Computed values

Compound & Symmetry & System & Theory & Remark & Result \\
\hline
hexagonal rhodium monoboride & - & (10-10) single crystal, in-plane transport perpendicular to [-12-10], fully diffuse surface scattering (p = 0) & r2SCAN + a Boltzmann size-effect model & not checked against measurements; its bulk resistivity comes from a calculation that missed its lab check & film resistivity ρ at t = 5 nm, T = 295 K 14.0 μΩ cm; film resistivity ρ at t = 10 nm, T = 295 K 10.2 μΩ cm; film resistivity ρ at t = 20 nm, T = 295 K 8.05 μΩ cm \\
CuAl2-type In2Ag & - & (101) single crystal, in-plane transport perpendicular to [11-1], fully diffuse surface scattering (p = 0) & r2SCAN + a Boltzmann size-effect model & not checked against measurements; its bulk resistivity comes from a calculation that missed its lab check & film resistivity ρ at t = 5 nm, T = 295 K 21.3 μΩ cm; film resistivity ρ at t = 10 nm, T = 295 K 17.1 μΩ cm; film resistivity ρ at t = 20 nm, T = 295 K 14.9 μΩ cm \\
rocksalt titanium(IV) carbide & Fm-3m & (110) surface orientation, [1-10] transport direction, no grain boundaries, purely diffuse surface scattering & r2SCAN + a Boltzmann size-effect model & not checked against measurements; its bulk resistivity comes from a calculation that missed its lab check & film resistivity ρ at t = 5 nm, T = 295 K 33.9 μΩ cm; film resistivity ρ at t = 10 nm, T = 295 K 23.9 μΩ cm; film resistivity ρ at t = 20 nm, T = 295 K 18.0 μΩ cm \\
antifluorite diiridium phosphide & - & orientation-averaged, single crystal, diffuse surface scattering (p = 0) & PBEsol + a Boltzmann size-effect model & not checked against measurements; its bulk resistivity comes from a calculation that missed its lab check; the lattice has imaginary phonons at 295 K in one or more functionals & film resistivity ρ at t = 5 nm, T = 295 K 12.3 μΩ cm; film resistivity ρ at t = 10 nm, T = 295 K 8.54 μΩ cm; film resistivity ρ at t = 20 nm, T = 295 K 6.40 μΩ cm; film resistivity ρ at t = 50 nm, T = 295 K 5.03 μΩ cm \\
LuPd2Si2 & I4/mmm & (111) top surface, current along [1-10], single crystal with fully diffuse surfaces & r2SCAN + a Boltzmann size-effect model & not checked against measurements; its bulk resistivity comes from a calculation that missed its lab check & film resistivity ρ at t = 5 nm, T = 295 K 33.0 μΩ cm; film resistivity ρ at t = 10 nm, T = 295 K 27.7 μΩ cm; film resistivity ρ at t = 20 nm, T = 295 K 24.8 μΩ cm \\
yttrium nickel silicide YNi4Si & Cmmm & top-surface normal (101), J in the surface plane, J ⊥ [10-1], single crystal, p = 0, b > a setting & r2SCAN + a Boltzmann size-effect model & not checked against measurements; its bulk resistivity comes from a calculation that missed its lab check & film resistivity ρ at t = 5 nm, T = 295 K 20.1 μΩ cm; film resistivity ρ at t = 10 nm, T = 295 K 15.9 μΩ cm; film resistivity ρ at t = 20 nm, T = 295 K 13.7 μΩ cm \\
alpha-YAl3 & - & (10-10) surface orientation, [0001] transport direction, no grain boundaries, purely diffuse surface scattering & r2SCAN + a Boltzmann size-effect model & not checked against measurements; its bulk resistivity comes from a calculation that missed its lab check & film resistivity ρ at t = 5 nm, T = 295 K 14.4 μΩ cm; film resistivity ρ at t = 10 nm, T = 295 K 12.1 μΩ cm; film resistivity ρ at t = 20 nm, T = 295 K 10.7 μΩ cm \\
γ2′-CdAu & - & (011) surface orientation, [100] transport direction, no grain boundaries, purely diffuse surface scattering & r2SCAN + a Boltzmann size-effect model & not checked against measurements; its bulk resistivity comes from a calculation that missed its lab check & film resistivity ρ at t = 5 nm, T = 295 K 15.2 μΩ cm; film resistivity ρ at t = 10 nm, T = 295 K 11.2 μΩ cm; film resistivity ρ at t = 20 nm, T = 295 K 8.97 μΩ cm \\
CrB-type calcium monosilicide & - & (111) single crystal, in-plane transport perpendicular to [1-10], fully diffuse surface scattering (p = 0) & r2SCAN + a Boltzmann size-effect model & not checked against measurements; its bulk resistivity comes from a calculation that missed its lab check & film resistivity ρ at t = 5 nm, T = 295 K 66.7 μΩ cm; film resistivity ρ at t = 10 nm, T = 295 K 50.9 μΩ cm; film resistivity ρ at t = 20 nm, T = 295 K 42.3 μΩ cm \\
cuprostibite (dicopper antimonide) & - & (100) surface orientation, [010] transport direction, no grain boundaries, purely diffuse surface scattering & r2SCAN + a Boltzmann size-effect model & not checked against measurements; its bulk resistivity comes from a calculation that missed its lab check & film resistivity ρ at t = 5 nm, T = 295 K 19.9 μΩ cm; film resistivity ρ at t = 10 nm, T = 295 K 14.4 μΩ cm; film resistivity ρ at t = 20 nm, T = 295 K 11.4 μΩ cm \\
hcp elemental ruthenium & - & (10-10) surface orientation, [-12-10] transport direction, no grain boundaries, purely diffuse surface scattering & r2SCAN + a Boltzmann size-effect model & - & film resistivity ρ at t = 5 nm, T = 295 K 11.1 μΩ cm; film resistivity ρ at t = 10 nm, T = 295 K 9.25 μΩ cm; film resistivity ρ at t = 20 nm, T = 295 K 8.12 μΩ cm \\
half-Heusler NiMgSb & - & orientation-averaged, single crystal, diffuse surface scattering (p = 0) & PBEsol + a Boltzmann size-effect model & not checked against measurements; its bulk resistivity comes from a calculation that missed its lab check & film resistivity ρ at t = 5 nm, T = 295 K 17.7 μΩ cm; film resistivity ρ at t = 10 nm, T = 295 K 13.0 μΩ cm; film resistivity ρ at t = 20 nm, T = 295 K 10.4 μΩ cm; film resistivity ρ at t = 50 nm, T = 295 K 8.87 μΩ cm \\
metallic silver & Fm-3m & orientation-averaged, single crystal, diffuse surface scattering (p = 0) & RPBE + a Boltzmann size-effect model & - & film resistivity ρ at t = 5 nm, T = 295 K 9.40 μΩ cm; film resistivity ρ at t = 10 nm, T = 295 K 6.10 μΩ cm; film resistivity ρ at t = 20 nm, T = 295 K 4.24 μΩ cm; film resistivity ρ at t = 50 nm, T = 295 K 2.99 μΩ cm \\
beta-lithium aluminide & - & (110) single crystal, in-plane transport perpendicular to [1-10], fully diffuse surface scattering (p = 0) & r2SCAN + a Boltzmann size-effect model & not checked against measurements; its bulk resistivity comes from a calculation that missed its lab check & film resistivity ρ at t = 5 nm, T = 295 K 81.9 μΩ cm; film resistivity ρ at t = 10 nm, T = 295 K 61.8 μΩ cm; film resistivity ρ at t = 20 nm, T = 295 K 50.5 μΩ cm \\
L12 ScGa3 & Pm-3m & (110) top surface, current along [001], single crystal with fully diffuse surfaces & r2SCAN + a Boltzmann size-effect model & not checked against measurements; its bulk resistivity comes from a calculation that missed its lab check & film resistivity ρ at t = 5 nm, T = 295 K 23.1 μΩ cm; film resistivity ρ at t = 10 nm, T = 295 K 17.8 μΩ cm; film resistivity ρ at t = 20 nm, T = 295 K 15.0 μΩ cm \\
intermetallic LuPdIn & P-62m & orientation-averaged, single crystal, diffuse surface scattering (p = 0) & r2SCAN + spin-orbit coupling + a Boltzmann size-effect model & not checked against measurements; its bulk resistivity comes from a calculation that missed its lab check & film resistivity ρ at t = 5 nm, T = 295 K 69.6 μΩ cm; film resistivity ρ at t = 10 nm, T = 295 K 58.1 μΩ cm; film resistivity ρ at t = 20 nm, T = 295 K 52.3 μΩ cm; film resistivity ρ at t = 50 nm, T = 295 K 49.1 μΩ cm \\
MnP-type PdSi & Pnma & averaged over orientations, single crystal with fully diffuse surfaces & PBEsol + a Boltzmann size-effect model & not checked against measurements; its bulk resistivity comes from a calculation that missed its lab check & film resistivity ρ at t = 5 nm, T = 295 K 28.1 μΩ cm; film resistivity ρ at t = 10 nm, T = 295 K 21.4 μΩ cm; film resistivity ρ at t = 20 nm, T = 295 K 17.8 μΩ cm; film resistivity ρ at t = 50 nm, T = 295 K 15.7 μΩ cm \\
tetragonal yttrium dicarbide & I4/mmm & (001) surface orientation, [100] transport direction, no grain boundaries, purely diffuse surface scattering & r2SCAN + a Boltzmann size-effect model & not checked against measurements; its bulk resistivity comes from a calculation that missed its lab check & film resistivity ρ at t = 5 nm, T = 295 K 30.4 μΩ cm; film resistivity ρ at t = 10 nm, T = 295 K 24.0 μΩ cm; film resistivity ρ at t = 20 nm, T = 295 K 20.6 μΩ cm \\
intermetallic NbRh & Pmma & (101) surface orientation, [010] transport direction, no grain boundaries, purely diffuse surface scattering & PBEsol + a Boltzmann size-effect model & not checked against measurements; its bulk resistivity comes from a calculation that missed its lab check; the lattice has imaginary phonons at 295 K in one or more functionals & film resistivity ρ at t = 5 nm, T = 295 K 37.1 μΩ cm; film resistivity ρ at t = 10 nm, T = 295 K 34.2 μΩ cm; film resistivity ρ at t = 20 nm, T = 295 K 32.7 μΩ cm \\
intermetallic Ta3Be2 & P4/mbm & orientation-averaged, single crystal, diffuse surface scattering (p = 0) & r2SCAN + spin-orbit coupling + a Boltzmann size-effect model & not checked against measurements; its bulk resistivity comes from a calculation that missed its lab check; the phonons aren't converged & film resistivity ρ at t = 5 nm, T = 295 K 47.1 μΩ cm; film resistivity ρ at t = 10 nm, T = 295 K 41.8 μΩ cm; film resistivity ρ at t = 20 nm, T = 295 K 39.3 μΩ cm; film resistivity ρ at t = 50 nm, T = 295 K 37.9 μΩ cm \\
half-Heusler SnCuMg & - & (001) surface orientation, [110] transport direction, no grain boundaries, purely diffuse surface scattering & r2SCAN + a Boltzmann size-effect model & not checked against measurements; its bulk resistivity comes from a calculation that missed its lab check & film resistivity ρ at t = 5 nm, T = 295 K 15.5 μΩ cm; film resistivity ρ at t = 10 nm, T = 295 K 11.2 μΩ cm; film resistivity ρ at t = 20 nm, T = 295 K 8.57 μΩ cm \\
tetragonal pentatungsten trisilicide & - & (100) single crystal, in-plane transport perpendicular to [001], fully diffuse surface scattering (p = 0) & r2SCAN + a Boltzmann size-effect model & not checked against measurements; its bulk resistivity comes from a calculation that missed its lab check & film resistivity ρ at t = 5 nm, T = 295 K 64.1 μΩ cm; film resistivity ρ at t = 10 nm, T = 295 K 53.9 μΩ cm; film resistivity ρ at t = 20 nm, T = 295 K 49.1 μΩ cm \\
Mg2Ni3Si & R-3m & (11-20) top surface, current along [1-10-1], single crystal with fully diffuse surfaces & r2SCAN + a Boltzmann size-effect model & not checked against measurements; its bulk resistivity comes from a calculation that missed its lab check & film resistivity ρ at t = 5 nm, T = 295 K 21.0 μΩ cm; film resistivity ρ at t = 10 nm, T = 295 K 17.3 μΩ cm; film resistivity ρ at t = 20 nm, T = 295 K 15.1 μΩ cm \\
FeB-type hafnium monosilicide & - & (011) single crystal, in-plane transport perpendicular to [01-1], fully diffuse surface scattering (p = 0) & r2SCAN + a Boltzmann size-effect model & not checked against measurements; its bulk resistivity comes from a calculation that missed its lab check & film resistivity ρ at t = 5 nm, T = 295 K 50.5 μΩ cm; film resistivity ρ at t = 10 nm, T = 295 K 35.3 μΩ cm; film resistivity ρ at t = 20 nm, T = 295 K 26.8 μΩ cm \\